{"compound": "tetragonal Mg₂Au₃", "space_group": "I4/mmm", "method": "r²SCAN", "states at the Fermi level per eV per atom of its element (Au 5d)": 0.040}
{"compound": "orthorhombic LaRh₃GaB", "space_group": "Cmcm", "method": "r²SCAN", "states at the Fermi level per eV per atom of its element (La 5d)": 0.11, "states at the Fermi level per eV per atom of its element (La 4f)": 0.024, "states at the Fermi level per eV per atom of its element (Rh 4d)": 0.16, "states at the Fermi level per eV per atom of its element (Ga 4s)": 0.014, "states at the Fermi level per eV per atom of its element (Ga 4p)": 0.15, "states at the Fermi level per eV per atom of its element (B 2p)": 0.12}